Computed values

1. reaction chd* → cyclo[CH2CHCHCHCHCH]* + H* on Ru(0001) precovered with 9.8 O per nm², 1.02 nm² cell, chd: 1,3-cyclohexadiene: harmonic transition-state theory on rev-vdW-DF2 (remark: this method missed its lab check on clean surfaces' barriers; an adsorbed state may be short-lived) lg(k_rev/s⁻¹) at 300 °C, site-normalised, unit coverages 8.0